r2SCAN run on carbon at the (10-12)[1-210] symmetric tilt grain boundary in hcp ruthenium, most stable site, solute coverage of 1 atom per 0.69 nm² finished: smallest C-Ru spacing around the C solute = 1.99 angstrom, Bader charge of solute C = -0.86 e, Voronoi volume VV of solute C = 9.1 Å³
r2SCAN with half a core hole run on amorphous InGaZnO_x (In/Ga/Zn molar ratio 1/3/2), O atom (neighbours Ga at 1.83 Å (which has 4 O), Ga at 1.84 Å (4 O)), pristine, quenched model 3, 1 eV broadening, energies calibrated against the measured ZnO peak (remark: not checked against measurements; a learned potential made the glass) finished: oxygen K-edge photoabsorption cross section at peak 1 of 2 = 1.11 Mb, O K-edge XAS peak cross-section (peak 2 of 2) = 0.89 Mb